Calculated properties

When CrIr$_{2}$ (Pnma) is calculated with r2SCAN meta-GGA, the bulk modulus is 268 GPa.

When LiBePO4 (R3) is calculated with r2SCAN meta-GGA, the formation energy is -2.70 eV per atom.

We ran r2SCAN meta-GGA on La$_{2}$Zn$_{2}$Ga (Cmmm) and found that its absorption of a small sphere in water (400 to 700 nm) is 19 μm²/μm³ and its absorption of a small sphere in water (700 to 1350 nm) is 5.4 μm²/μm³.

When NdSbO$_{4}$ (P2$_{1}$/c) is calculated with HSE06 hybrid DFT (remark: 4f levels left out), the theoretical least direct gap is 4.18 eV, the theoretical band gap with spin-orbit coupling is 4.15 eV and the theoretical least direct gap with spin-orbit coupling is 4.17 eV.

When YbClF (P4/nmm) is calculated with r2SCAN shifted to the HSE06 gap + SOC, the onset of direct absorption at 1 per μm is 2.81 eV, the theoretical onset above band gap is 0.03 eV, the onset of direct absorption at 10 per μm is 4.05 eV, the direct absorption at 589 nm is 0.00 per μm and the efficiency of an ideal solar cell 0.5 μm thick by direct absorption is 6.8 %.

When HfTi$_{2}$NiPd$_{3}$As$_{4}$ (Pm) is calculated with r2SCAN meta-GGA, the states at the Fermi level per eV per atom of its element (Hf 5d) is 0.14, the states at the Fermi level per eV per atom of its element (Ti 3d) is 0.32, the states at the Fermi level per eV per atom of its element (Ni 3d) is 0.16, the states at the Fermi level per eV per atom of its element (Pd 4d) is 0.065, the states at the Fermi level per eV per atom of its element (As 4s) is 0.003 and the states at the Fermi level per eV per atom of its element (As 4p) is 0.064.

We ran r2SCAN meta-GGA on Ca$_{2}$CuZn$_{2}$As$_{3}$ (P6$_{3}$/mmc) and found that its field gradient Vzz (Ca) is -0.163 ×10²¹ V/m², its field gradient's asymmetry (Ca) is 0.00, its quadrupole coupling size (Ca) is 0.161 MHz, its highest NQR line (Ca) is 0.034 MHz, its field gradient Vzz (Cu) is 9.42 ×10²¹ V/m² and its field gradient's asymmetry (Cu) is 0.00.

When Li$_{2}$NiTiO$_{4}$ (P2/m) is calculated with r2SCAN+U shifted to the HSE06 gap, the onset of direct absorption at 1 per μm is 3.97 eV, the theoretical onset above band gap is 0.82 eV, the onset of direct absorption at 10 per μm is 4.11 eV, the direct absorption at 589 nm is 0.00 per μm and the efficiency of an ideal solar cell 0.5 μm thick by direct absorption is 0.7 %.